DFT results

crystal & symmetry & theory & formation energy [eV/atom] \\
\hline
FH5K6S4Si2 & #4 & HSEsol & -1.0 \\
InP5RuSi2 & #1 & r2SCAN & -0.3 \\
MgAl2S4 & P-3m1 & r²SCAN+rVV10 & -1.4 \\
Ag2BaSiTe4 & #121 & r²SCAN+rVV10 & -0.6 \\
FHf2MgN3 & #166 & r²SCAN+rVV10 & -2.2 \\
MgMoO6Te & #18 & r²SCAN+rVV10 & -2.0 \\
N2TeZr2 & #194 & r²SCAN+rVV10 & -1.7 \\
La2O4Zn & #139 & r²SCAN+rVV10 & -3.1 \\
BaMnO2 & P3121 & r²SCAN+U & -2.5 \\
Ag2K4Se & #122 & r²SCAN+rVV10 & -0.4 \\
La6Sc4Ga5BO24 & I-4c2 & HSE06 & -3.1 \\
Ba2InPt2Zn & #115 & r2SCAN & -0.7 \\
TaTi5W3 & #157 & r2SCAN & 0.0 \\
Hf2Si2V & #127 & r2SCAN & -0.8 \\
NbO6TaZn & #8 & r2SCAN & -2.7 \\
MgSb2O4 & P42/mbc & r2SCAN & -1.9 \\
SnTe27Zn26 & #8 & r²SCAN+rVV10 & -0.5 \\
Ti2TcAl & Cmcm & r2SCAN & -0.6 \\
1H-CaAlSi & P-6m2 & r2SCAN & -0.4 \\
Cu2Mg7O9 & #139 & HSE06 & -2.3 \\
CdCu2Se2SiTe2 & #42 & r²SCAN+rVV10 & -0.3 \\
Cs2F2O11Sr3Ti4 & #139 & r²SCAN+rVV10 & -3.4 \\
AuC2Ta3 & #164 & PBEsol & -0.6 \\
N12Zr11 & #166 & r2SCAN & -1.8 \\